Crystal, System, Functional, Remark, Result
supported In_3 cluster on θ-TaN(0001) terminated by a complete NH layer at the next N positions, "lowest-energy geometry found, no chemical reaction with the support", r2SCAN+rVV10, this method missed its lab check; the program warned about an electronic state; the slab's magnetism may be an artefact; an idealized termination, "island binding energy per atom with respect to well-separated adatoms (> 0 if bound) -0.21 eV; reaction energy for cluster(N) → cluster(N−1) + isolated adatom, all adsorbed -0.32 eV; energy released per atom on forming the adsorbed cluster from free gas-phase atoms (positive if exothermic) 1.93 eV"
"magnesium cluster containing 5 atoms, supported on rhodium(111)", "lowest-energy geometry found, no chemical reaction with the support", r2SCAN+rVV10, this method missed its lab check; the program warned about an electronic state; the slab's magnetism may be an artefact, "island binding energy per atom with respect to well-separated adatoms (> 0 if bound) -0.05 eV; reaction energy for cluster(N) → cluster(N−1) + isolated adatom, all adsorbed -0.06 eV; formation energy per atom relative to the bulk metal -0.96 eV; energy released per atom on forming the adsorbed cluster from free gas-phase atoms (positive if exothermic) 2.78 eV; fragmentation energy into adsorbed clusters of 3 and 2 atoms -0.14 eV"
"4-atom Nb cluster on hydroxylated α-Al2O3(0001), with 15.3 bridging OH per nm²", "lowest-energy geometry found, no chemical reaction with the support", PBEsol, the same calculation in r2SCAN+rVV10 missed its lab check; rests on an intact structure that is metastable against reacting with the surface, island binding energy per atom with respect to well-separated adatoms (> 0 if bound) 3.13 eV; formation energy per atom relative to the bulk metal 3.12 eV; fragmentation energy into adsorbed clusters of 2 and 2 atoms 4.00 eV
1T-SnS2-monolayer-supported Mn3 cluster, "lowest-energy isomer located, incl. any surface reaction", r2SCAN+rVV10, "this method missed its lab check; it reacts with the surface, and a lower structure may well be missing", island binding energy per atom with respect to well-separated adatoms (> 0 if bound) 0.33 eV; energy released per atom on forming the adsorbed cluster from free gas-phase atoms (positive if exothermic) 3.62 eV
1T-PtSe2-monolayer-supported Ni4 cluster, "lowest-energy geometry found, no chemical reaction with the support", HSE06+D3(BJ)//r2SCAN+rVV10, the same calculation in r2SCAN+rVV10 missed its lab check; rests on an intact structure that is metastable against reacting with the surface; the program warned about an electronic state, island binding energy per atom with respect to well-separated adatoms (> 0 if bound) 0.60 eV; energy released per atom on forming the adsorbed cluster from free gas-phase atoms (positive if exothermic) 2.23 eV; fragmentation energy into adsorbed clusters of 2 and 2 atoms 1.35 eV
supported 3-atom Ag cluster on hydroxylated m-HfO2(-111) bearing 2.3 terminal and 2.3 bridging OH groups per square nanometre, "lowest-energy geometry found, no chemical reaction with the support", PBEsol, the same calculation in r2SCAN+rVV10 missed its lab check, "island binding energy per atom with respect to well-separated adatoms (> 0 if bound) 0.96 eV; reaction energy for cluster(N) → cluster(N−1) + isolated adatom, all adsorbed 0.86 eV; formation energy per atom relative to the bulk metal 1.48 eV; energy released per atom on forming the adsorbed cluster from free gas-phase atoms (positive if exothermic) 1.61 eV"
cluster of 4 Sb atoms on a MoSe2 monolayer, "lowest-energy geometry found, no chemical reaction with the support", rev-vdW-DF2, the same calculation in r2SCAN+rVV10 missed its lab check, "island binding energy per atom with respect to well-separated adatoms (> 0 if bound) 2.24 eV; reaction energy for cluster(N) → cluster(N−1) + isolated adatom, all adsorbed 3.57 eV; energy released per atom on forming the adsorbed cluster from free gas-phase atoms (positive if exothermic) 2.57 eV; fragmentation energy into adsorbed clusters of 2 and 2 atoms 2.89 eV"
Sb_3 cluster on TiN(111) with F at 100% of the next-layer N sites, "lowest-energy geometry found, no chemical reaction with the support", RPBE, the same calculation in r2SCAN+rVV10 missed its lab check; rests on an intact structure that is metastable against reacting with the surface; an idealized termination, "island binding energy per atom with respect to well-separated adatoms (> 0 if bound) 1.64 eV; reaction energy for cluster(N) → cluster(N−1) + isolated adatom, all adsorbed 2.08 eV"
Ag_4 cluster on the clean RuO2(110) surface, "lowest-energy geometry found, no chemical reaction with the support", RPBE, the same calculation in r2SCAN+rVV10 missed its lab check; the slab's magnetism may be an artefact, "island binding energy per atom with respect to well-separated adatoms (> 0 if bound) 0.51 eV; reaction energy for cluster(N) → cluster(N−1) + isolated adatom, all adsorbed 0.37 eV; formation energy per atom relative to the bulk metal 0.50 eV; energy released per atom on forming the adsorbed cluster from free gas-phase atoms (positive if exothermic) 1.51 eV; fragmentation energy into adsorbed clusters of 2 and 2 atoms 0.30 eV"
Fe_5 cluster on uncovered β-Si3N4(0001), "lowest-energy geometry found, no chemical reaction with the support", PBEsol, "the same calculation in r2SCAN+rVV10 missed its lab check; the surface is metastable, as it has a lower form", island binding energy per atom with respect to well-separated adatoms (> 0 if bound) -0.20 eV; formation energy per atom relative to the bulk metal 0.71 eV; energy released per atom on forming the adsorbed cluster from free gas-phase atoms (positive if exothermic) 4.95 eV; fragmentation energy into adsorbed clusters of 3 and 2 atoms -0.84 eV
cluster of 6 Mn atoms on a MoTe2 monolayer, "lowest-energy geometry found, no chemical reaction with the support", PBEsol, the same calculation in r2SCAN+rVV10 missed its lab check; an atom lies within the surface; includes the cost of raising sunken adatoms to the surface; rests on an intact structure that is metastable against reacting with the surface; its magnetic state differs between methods, "island binding energy per atom with respect to well-separated adatoms (> 0 if bound) -1.03 eV; reaction energy for cluster(N) → cluster(N−1) + isolated adatom, all adsorbed -0.78 eV"
"palladium cluster containing 5 atoms, supported on iridium(111)", "lowest-energy geometry found, no chemical reaction with the support", r2SCAN+rVV10, this method missed its lab check, "island binding energy per atom with respect to well-separated adatoms (> 0 if bound) 0.27 eV; reaction energy for cluster(N) → cluster(N−1) + isolated adatom, all adsorbed 0.46 eV; energy released per atom on forming the adsorbed cluster from free gas-phase atoms (positive if exothermic) 4.28 eV; fragmentation energy into adsorbed clusters of 3 and 2 atoms 0.64 eV"
Zn_4 cluster on the clean MgO(100) surface, "lowest-energy geometry found, no chemical reaction with the support", r2SCAN+rVV10, this method missed its lab check, "island binding energy per atom with respect to well-separated adatoms (> 0 if bound) 0.32 eV; reaction energy for cluster(N) → cluster(N−1) + isolated adatom, all adsorbed 0.70 eV; formation energy per atom relative to the bulk metal 1.07 eV; energy released per atom on forming the adsorbed cluster from free gas-phase atoms (positive if exothermic) 0.61 eV; fragmentation energy into adsorbed clusters of 2 and 2 atoms 1.07 eV"
adsorbed iridium cluster of 4 atoms on clean monoclinic WO3(001), "lowest-energy geometry found, no chemical reaction with the support", r2SCAN+rVV10, this method missed its lab check; an atom lies within the surface, "island binding energy per atom with respect to well-separated adatoms (> 0 if bound) 1.20 eV; reaction energy for cluster(N) → cluster(N−1) + isolated adatom, all adsorbed 2.60 eV"
4-atom iron nucleus on α-cristobalite SiO2(101) bearing 4.9 single (non-geminal) silanols per nm², "lowest-energy geometry found, no chemical reaction with the support", PBEsol, the same calculation in r2SCAN+rVV10 missed its lab check; may include a change of the surface itself; rests on an intact structure that is metastable against reacting with the surface, "island binding energy per atom with respect to well-separated adatoms (> 0 if bound) 2.10 eV; reaction energy for cluster(N) → cluster(N−1) + isolated adatom, all adsorbed 3.40 eV; formation energy per atom relative to the bulk metal 2.79 eV; energy released per atom on forming the adsorbed cluster from free gas-phase atoms (positive if exothermic) 2.86 eV; fragmentation energy into adsorbed clusters of 2 and 2 atoms 3.20 eV"
cluster of 4 Ti atoms on a MoS2 monolayer, "lowest-energy geometry found, no chemical reaction with the support", HSE06+D3(BJ)//r2SCAN+rVV10, the same calculation in r2SCAN+rVV10 missed its lab check; the intact adatom is only metastable; rests on an intact structure that is metastable against reacting with the surface, island binding energy per atom with respect to well-separated adatoms (> 0 if bound) 0.90 eV